Within hybrid DFT (HSE06), Fe2GeO5 (space group Pbam, #55) is found to have a largest atomic moment of 4.03 μB, a magnetisation of 0.00 T and a lead of parallel spins over the best other order of -201.9 meV per magnetic atom.

Sc3Zr3Si2P4S24Cl (space group P1) was studied in r2SCAN+rVV10, where its calculated band gap equals 1.53 eV.

Within r2SCAN+U, ZnCr2O2(PO4)2 (space group P2_1/c, #14) is found to have a calculated least direct gap of 0.59 eV.

Within hybrid DFT (HSE06), Li3FeN2 (space group Ia-3, #206) is found to have a calculated band gap of 3.33 eV.

LiScTe2 (space group R-3m, #166) was studied in an optimally tuned hybrid with spin-orbit coupling, where its calculated band gap equals 1.22 eV.

Cs2TlIn2 (space group I4/mmm, #139) was studied in r2SCAN+rVV10, where its shear modulus equals 14 GPa and its Young's modulus equals 33 GPa.

The (0001) surface of ilmenite NaSbO3 (space group R-3) was studied in DFT (r2SCAN), where its ionization energy equals 5.64 eV.

IrTaO5 (space group P2_1/c, #14) was studied in r2SCAN+rVV10, where its formation energy equals -1.91 eV per atom.